Calculated properties

* gas-phase reaction Si(OMe)3(OEt) → SiH(OMe)3 + MeCHO: ωB97M(2)//PBE0-D3(BJ) (remark: not checked against measurements) enthalpy of activation at 298 K (one step) 305.0 kJ mol⁻¹
* the gas-phase reaction SiH2(NHtBu)2 + HF → SiH2F(NHtBu) + tBuNH2: CCSD(T)//PBE0-D3(BJ) (remark: not checked against measurements; the barrier from the reactants' complex may be much higher) one-step activation enthalpy at 298 K relative to the separated reactants 11.2 kJ mol⁻¹
* the gas-phase abstraction MoO2Cl2 + SiCl3 → MoO2Cl + SiCl4: PW6B95-D3(BJ)//ωB97X-D3(BJ) (remark: the same calculation in ωB97M-V missed its lab check on activation energies) enthalpy of activation at 298 K (doublet pathway, from separated reactants) -11.0 kJ mol⁻¹
* the gas-phase reaction Hf(CH3O)(MeCp)2(CH3) + SiH3OH → Hf(OSiH3)(MeCp)2(CH3) + CH3OH, second reactant: a molecular model of a lone silanol, in its smallest model; surface modeled: silica: r2SCAN-D4//ωB97X-D3(BJ) (remark: not checked against measurements) enthalpy of activation at 298 K (singlet pathway, from separated reactants) -11.6 kJ mol⁻¹
* gas-phase reaction Si(OH)(OtBu)3 + H2O → Si(OH)2(OtBu)2 + tBuOH: ωB97M-V//PBE0-D3(BJ) (remark: not checked against measurements; the barrier from the reactants' complex may be much higher) one-step activation enthalpy at 298 K relative to the separated reactants 104.1 kJ mol⁻¹, ΔG‡ (298 K, 1 bar), one step, relative to separated reactants 157 kJ mol⁻¹, ΔG‡ (500 K, 1 bar), one step, relative to separated reactants 192 kJ mol⁻¹, ΔG‡ (700 K, 1 bar), one step, relative to separated reactants 227 kJ mol⁻¹
* gas-phase reaction Ge(nPr)4 → GeH(nPr)3 + propene: ωB97M-V//PBE0-D3(BJ) (remark: not checked against measurements) enthalpy of activation at 298 K (one step) 356.2 kJ mol⁻¹, ΔG‡ (298 K, 1 bar), one step 357 kJ mol⁻¹, ΔG‡ (500 K, 1 bar), one step 355 kJ mol⁻¹, ΔG‡ (700 K, 1 bar), one step 352 kJ mol⁻¹
* the gas-phase protolysis SiCl4 + HCOOH → SiCl3OCHO + HCl: r2SCAN-D4//ωB97X-D3(BJ) (remark: the same calculation in ωB97M-V missed its lab check on activation energies) enthalpy of activation at 298 K (singlet pathway, from separated reactants) 62.9 kJ mol⁻¹
* gas-phase reaction Al(CH3CH(CH2)CH3)2(iPr-amd) → Al(CH3CH(CH2)CH3)(iPr-amd)(CH3) + CH3CHCH2, iPr-amd: N,N'-diisopropylacetamidinate: r2SCAN+rVV10//PBE0-D3(BJ) (remark: the same calculation in ωB97M-V missed its lab check on main-group barriers) activation enthalpy at 298 K (one step) 214.1 kJ mol⁻¹
* gas-phase reaction SiH3(nPr) → SiH4 + propene: ωB97M(2)//PBE0-D3(BJ) (remark: not checked against measurements) enthalpy of activation at 298 K (one step) 320.2 kJ mol⁻¹
* gas-phase addition Nb((CH3)3CN)(N(CH3)2)3 + SiH4 → NbH(SiH3NC(CH3)3)(N(CH3)2)3: ωB97M-V//ωB97X-D3(BJ) (remark: not checked against measurements) enthalpy of activation at 298 K (singlet pathway, from separated reactants) 57.8 kJ mol⁻¹
* the gas-phase abstraction AlH(CH3)2 + CH3 → AlH(CH2)(CH3) + CH4: PBE0-D3(BJ)//ωB97X-D3(BJ) (remark: the same calculation in ωB97M-V missed its lab check on activation energies) enthalpy of activation at 298 K (doublet pathway, from separated reactants) 30.1 kJ mol⁻¹
* gas-phase reaction SiCl3N(C(CH3)(NCH(CH3)2))(CH(CH3)2) → CH3CH(CH3)NC(CH3)NC(CH3)CH3 + SiHCl3: r2SCAN-D4//PBE0-D3(BJ) (remark: the same calculation in ωB97M-V missed its lab check on main-group barriers) activation enthalpy at 298 K (one step) 196.5 kJ mol⁻¹
* gas-phase oxidative addition WCp2 + SiH2Cl2 → WH(SiHCl2)Cp2: PBE0-D3(BJ)//ωB97X-D3(BJ) (remark: the same calculation in ωB97M-V missed its lab check on activation energies; part of the path wasn't followed, so the barrier may be higher; strong spin-orbit coupling is left out) ΔH‡(298 K) relative to separated reactants on the triplet surface -16.4 kJ mol⁻¹
* gas-phase reaction SiH(CH3)3 + HCOOH → SiH(CH3)2(OCHO) + CH4: PBE0-D3(BJ)//ωB97X-D3(BJ) (remark: the same calculation in ωB97M-V missed its lab check on activation energies) enthalpy of activation at 298 K (singlet pathway, from separated reactants) 148.4 kJ mol⁻¹
* gas-phase reaction Ru(tmm)(CO)2 + Si(NH2)(OSiH3)3 → RuH(NHSi(OSiH3)3)(tmm)(CO)2, second reactant: a molecular model of an amino group on oxide; surface modeled: silicon oxynitride; tmm: trimethylenemethane: PBE0-D3(BJ)//ωB97X-D3(BJ) (remark: not checked against measurements) ΔH‡(298 K) relative to separated reactants on the triplet surface 192.4 kJ mol⁻¹
* the gas-phase reaction TiCp(NMe2)3 + H2O → TiCp(NMe2)2(OH) + HNMe2: r2SCAN-D4//PBE0-D3(BJ) (remark: not checked against measurements; the barrier from the reactants' complex may be much higher) one-step activation enthalpy at 298 K relative to the separated reactants 12.9 kJ mol⁻¹